Simulation summary

| Compound | Space group | Case | Method | Remark | Result |
|---|---|---|---|---|---|
| trigonal Sc4TiMnNi6 | P-3m1, trigonal | - | r²SCAN | - | volume 15 Å³ per atom |
| monoclinic MgHgZn2TeSe3 | Cm, monoclinic | +1.5% biaxial strain in the (001) plane | HSE | - | mean electron effective mass 0.13 electron masses |
| Ir8Ag | I4/mmm | - | LDA (VWN) | - | density of states within about 0.2 eV of the Fermi level 1.168 states/eV per atom |
| tetragonal RbNa2VO4 | I-42m, tetragonal | on the lattice of KNa2VO4 | HSE | doubtful | hole mass (harmonic mean over directions) 3.227 m_e |
| monoclinic Fe3Co6Ni2Pd4 | Cm, monoclinic | Cm order with 33% unlike pairs | HSE | doubtful: it includes the strain energy of another functional's geometry | energy relative to the Cm order with 67% unlike pairs 30.01 meV/atom |
| hexagonal Co6NbSi4 | P-6m2, hexagonal | - | BEEF-vdW | - | calculated band gap 0.0 eV |
| orthorhombic Ag5Pd3Al | Imm2, orthorhombic | -1.2% biaxial strain in the (010) plane | EAM (force field) | - | energy relative to the unstrained cell 2.785 meV/atom; mean in-plane stress, positive in tension -2.339 GPa |
| tetragonal TaCo | P4/nmm, tetragonal | - | WC | - | density of states within about 0.2 eV of the Fermi level 1.272 states/eV per atom; mean Fermi velocity 2.018 10⁵ m/s; spin polarisation near the Fermi level -62.34 %; largest spin moment on one atom 0.914 μB |
| Pt4Ag3 | R3 | - | PET-OMAD-S (machine-learned potential) | without LO-TO splitting | highest zone-center phonon frequency 191 cm⁻¹ |
| tetragonal Nb3Mo2Cu | P4/mmm, tetragonal | - | GGA-PBEsol | - | elastic constant C33 310.8 GPa; elastic constant C44 50.93 GPa; Poisson's ratio (Hill average) 0.356; longitudinal speed of sound in a polycrystal 5.649 km/s; transverse speed of sound in a polycrystal 2.674 km/s; elastic Debye temperature 357.2 K |
| monoclinic Sc4CuSeS2 | P2/m, monoclinic | - | TM | - | density of states within about 0.2 eV of the Fermi level 0.597 states/eV per atom |
| trigonal HgCd3S3Te | P3m1, trigonal | - | PET-MAD-S 1.6+D3(BJ) (machine-learned potential) | - | formation energy -0.6 eV per atom |
| tetragonal Ag2CuAl2 | I4/mmm, tetragonal | - | vdW-DF3-opt1 | - | density of states within about 0.2 eV of the Fermi level 0.290 states/eV per atom |
| CaPb2Te3 | P-3m1 | on the lattice of SrPb2Te3 | PET-OMAD-S (machine-learned potential) | - | shear modulus (Hill average) 20.24 GPa; Young's modulus (Hill average) 50.72 GPa; elastic constant C11 58.17 GPa; elastic constant C12 16.97 GPa; elastic constant C13 26.46 GPa; elastic constant C33 52.54 GPa |
| triclinic C10H8I2F2N2Pt | P-1, triclinic | at 0.5 GPa | rVV10 | - | volume 13 Å³ per atom |
| monoclinic C5H4N2O2 | P21/m, monoclinic | - | r2SCAN+D3(BJ)-ATM | doubtful | mean electron effective mass 3.03 electron masses |